Computed values

| Crystal | Space group | Functional | Result |
|---|---|---|---|
| Ni3PtGa4 | R3 | DFT-r2SCAN | worst-axis ρ_0λ 21.9 ×10⁻¹⁶ Ω m² |
| rhombohedral Ca3Mg7Ag2 | R-3m, no. 166 | DFT-r2SCAN | worst-axis ρ_0λ 17.0 ×10⁻¹⁶ Ω m² |
| rhombohedral Sc3Fe7Ga2 | R-3m, no. 166 | DFT-r2SCAN | worst-axis ρ_0λ 20.6 ×10⁻¹⁶ Ω m²; transport spin polarisation 58 % |
| tetragonal La2RhPt3P4 | P-4m2, no. 115 | DFT-r2SCAN | worst-axis ρ_0λ 42.5 ×10⁻¹⁶ Ω m² |
| orthorhombic YCu2Zn | Pnma, no. 62 | DFT-r2SCAN | worst-axis ρ_0λ 34.5 ×10⁻¹⁶ Ω m² |
| orthorhombic ordered W0.5Mo0.5C | Imm2, no. 44 | DFT-r2SCAN | worst-axis ρ_0λ 190 ×10⁻¹⁶ Ω m² |
| monoclinic Ti8NbBi2 | C2/m, no. 12 | DFT-r2SCAN | worst-axis ρ_0λ 141 ×10⁻¹⁶ Ω m² |
| Nb4PtC2 | Cmcm | DFT-r2SCAN | worst-axis ρ_0λ 36.1 ×10⁻¹⁶ Ω m² |